DFT results

compound & space group & case & method & remark & result \\
\hline
3R graphite (carbon) & - & started as C2/m & LDA & doubtful: it includes the strain energy of another functional's geometry & energy relative to the R-3m structure 0.01 meV/atom \\
Sn$_2$KRbO$_3$ & No. 166 & +1% biaxial strain in the (0001) plane, other dimensions held & HSE06@PBE & - & computed smallest direct gap 1.681 eV \\